Computed values

a free-standing (100) film of 6 cation layers cut from β (C2/m) Ga2O3, indexed on a 12.2 × 3.0 × 5.8 Å cell, 2×1 cell, bare, doped with 1 Sn for Ga and 1 N for O per 35 Å² cell, dopants in the second cation layer by r2SCAN on r2SCAN+rVV10 geometries (remark: the same calculation in r2SCAN+rVV10 missed its lab check) -> segregation energy from the film's middle (negative if favorable) -0.092 eV per Sn
free-standing (101) slab of tetragonal (P42/nmc) ZrO2 with 6 cation layers, 3.6 × 3.6 × 5.2 Å indexing cell, bare, 1 Zr replaced by Sn per 45 Å² cell, dopants in the top cation layer by PBEsol on r2SCAN+rVV10 geometries (remark: the same calculation in r2SCAN+rVV10 missed its lab check) -> segregation energy from the film's middle (negative if favorable) -0.146 eV per Sn